Simulation summary

ClO2 in P-1 / DD-r²SCANH / bandgap difference (lowest direct − fundamental, DD-r2SCANH): 0.41 eV
Zn2(NH2)F3 in Pnma / DD-r²SCANH with spin-orbit coupling / bandgap difference (lowest direct − fundamental, DD-r2SCANH): 0.00 eV
LiC2O2 in I4/m, No. 87 / DD-r²SCANH / bandgap difference (lowest direct − fundamental, DD-r2SCANH): 0.17 eV
Cs2SnGeBr6 in P21/m / DD-r²SCANH with spin-orbit coupling / bandgap difference (lowest direct − fundamental, DD-r2SCANH): 0.11 eV